Calculated properties

antiperovskite Sr3SbN (space group Pm-3m) (element: Sr) was studied in r2SCAN, harmonic, where its lowest zone-center optical phonon frequency (r2SCAN, negative if imaginary) equals 79 1/cm, its r2SCAN frequency of the highest-lying Γ phonon before the LO-TO correction equals 247 1/cm, its min. cell-doubling phonon freq. (r2SCAN, imaginary as negative) equals 28 1/cm, its r2SCAN most negative phonon frequency (0 if no imaginary modes) equals 0 1/cm, its upper limit of the r2SCAN phonon spectrum equals 420 1/cm and its ⟨ωph⟩ (r2SCAN) equals 149 1/cm.
Within r2SCAN, harmonic, K2BaBiH (space group No. 123) (element: Ba) is found to have a lowest zone-center optical phonon frequency (r2SCAN, negative if imaginary) of 53 1/cm, a r2SCAN frequency of the highest-lying Γ phonon before the LO-TO correction of 749 1/cm, a min. cell-doubling phonon freq. (r2SCAN, imaginary as negative) of -25 1/cm, a r2SCAN most negative phonon frequency (0 if no imaginary modes) of -25 1/cm and an upper limit of the r2SCAN phonon spectrum of 825 1/cm.